Computed values

Gd3BiMnTi3O14 (R-3m) by hybrid DFT (HSE06) → calculated band gap 3.11 eV
Na6 Ni3 Si34 (R-3m) by hybrid DFT (HSE06) → calculated band gap 0.00 eV
Al1 F4 N1 O1 (Pbcm) by hybrid DFT (HSE06) → calculated band gap 4.82 eV
As2 Cd2 Ge1 P2 Si1 (P1) by G0W0 with spin-orbit coupling → calculated band gap 1.54 eV